Calculated properties

HSE06-D3//r²SCAN+rVV10 gives O3 adsorbed on Ge(111), with one H on each top Ge atom (coverage 0.80 per nm², reacted: split into O (on Ge) and O2 (on Ge), 1 O-O bond opened) (remark: not checked against measurements; other products may be lower) a reactive adsorption energy relative to the gas-phase molecule (negative = exothermic) of -4.40 eV.

HSE06-D3//r²SCAN+rVV10 gives Si<sub>2</sub>Cl<sub>6</sub>/GaN(0001) with NH<sub>2</sub> and NH<sub>3</sub> on the top-layer Ga atoms in a 3:1 ratio (coverage 0.95 per nm², reacted: split into Si2NH2Cl5 (with NH2 from the surface, unbound) and Cl (on Ga), 1 Si-Cl bond opened) (remark: not checked against measurements; the slab has an unscreened polarization field; other products may be lower) a reactive adsorption energy relative to the gas-phase molecule (negative = exothermic) of -1.74 eV.

rev-vdW-DF2//r²SCAN+rVV10 predicts that B<sub>2</sub>H<sub>6</sub>* on rutile SnO<sub>2</sub>(110) fluorinated with 4.7 on-top and 4.7 bridging F per nm² (coverage 0.78 per nm², reacted: split into B2H5 (on F) and H (on F), 1 B-H bond opened) (remark: not checked against measurements; electrons probably enter the slab's conduction band, so it's sensitive to the cell and method; depends on the slab's thickness; other products may be lower) has a reactive adsorption energy relative to the gas-phase molecule (negative = exothermic) of -2.11 eV.